Q: What does optB86b-vdW on r²SCAN geometries give for dissolved W in Zr (space group P63/mmc) (remark: the same calculation in r2SCAN missed its lab check on differences between solutes)?
A: The equilibrium activation energy for diffusion by the vacancy mechanism, relative to its most stable site is 2.76 eV.

Q: What does PBEsol on r²SCAN geometries give for dissolved Li in W (space group Im-3m) (remark: the same calculation in r2SCAN missed its lab check on differences between solutes)?
A: The equilibrium activation energy for diffusion by the vacancy mechanism, relative to its most stable site is 5.19 eV.

Task: estimate the optB86b-vdW on r²SCAN geometries result for tungsten impurity atoms dissolved in Re (space group P6_3/mmc) (remark: the same calculation in r2SCAN missed its lab check on differences between solutes).
Answer: equilibrium activation energy for diffusion by the vacancy mechanism, relative to its most stable site 4.96 eV

Task: estimate the PBEsol on r²SCAN geometries result for silicon impurity atoms dissolved in Rh (space group Fm-3m) (remark: the same calculation in r2SCAN missed its lab check on differences between solutes).
Answer: equilibrium activation energy for diffusion by the vacancy mechanism, relative to its most stable site 3.35 eV

Q: What does DFT-r2SCAN give for lithium impurity atoms dissolved in Ir (space group Fm-3m) (remark: this method missed its lab check on differences between solutes)?
A: The equilibrium activation energy for diffusion by the vacancy mechanism, relative to its most stable site is 4.12 eV.

Q: What does optB86b-vdW on r²SCAN geometries give for aluminum impurity atoms dissolved in Ta (space group Im-3m) (remark: the same calculation in r2SCAN missed its lab check on differences between solutes)?
A: The equilibrium activation energy for diffusion by the vacancy mechanism, relative to its most stable site is 3.66 eV.

Task: estimate the DFT-r2SCAN result for lithium impurity atoms dissolved in Ru (space group P6_3/mmc) (remark: this method missed its lab check on differences between solutes).
Answer: equilibrium activation energy for diffusion by the vacancy mechanism, relative to its most stable site 4.56 eV

Q: What does PBEsol on r²SCAN geometries give for dissolved Cu in Ti (space group P63/mmc) (remark: the same calculation in r2SCAN missed its lab check on differences between solutes)?
A: The equilibrium activation energy for diffusion by the vacancy mechanism, relative to its most stable site is 3.01 eV.

Q: What does optB86b-vdW on r²SCAN geometries give for dissolved W in Cu (space group Fm-3m) (remark: the same calculation in r2SCAN missed its lab check on differences between solutes)?
A: The equilibrium activation energy for diffusion by the vacancy mechanism, relative to its most stable site is 2.18 eV.

Task: estimate the optB86b-vdW on r²SCAN geometries result for copper impurity atoms dissolved in Mo (space group Im-3m) (remark: the same calculation in r2SCAN missed its lab check on differences between solutes).
Answer: equilibrium activation energy for diffusion by the vacancy mechanism, relative to its most stable site 3.88 eV